DFT results

We ran r²SCAN+U shifted to the HSE06 gap on Cu3CoF8 in P1 and found that its refractive index at 589 nm (at 10° from b) is 1.58, its refractive index at 589 nm (nearly perpendicular to the bc plane) is 1.66 and its refractive index at 589 nm (nearly perpendicular to the ab plane) is 1.82.